A neutral manganese antisite on the scandium site (MnSc) in RuMnScSi₂ (I4̄m2, tetragonal) (pure-element reservoirs, 25-atom supercell) was studied in r2SCAN+rVV10 (remark: doubtful: it includes the strain energy of another functional's geometry), where its defect formation energy equals 2.55 eV.
A neutral boron interstitial defect (Bᵢ) in Al₈Cu₂MoW (P312, trigonal) (pure-element reservoirs, 36-atom supercell) was studied in PET-OMAD-S (machine-learned potential), where its defect formation energy equals 0.60 eV.
Within DFT-r2SCAN, a neutral nickel vacancy (VNi) (next to 6 Fe and 6 Ni) in Ni₄PtFe₃ (R3̄m, rhombohedral) (pure-element reservoirs, 32-atom supercell) is found to have a defect formation energy of 1.91 eV.
Within MS-B86bl, a neutral titanium vacancy (VTi) (site 1 of 2) in AlTi₂N (R3m, rhombohedral) (pure-element reservoirs, 28-atom supercell) (remark: doubtful: it includes the strain energy of another functional's geometry) is found to have a defect formation energy of 3.64 eV.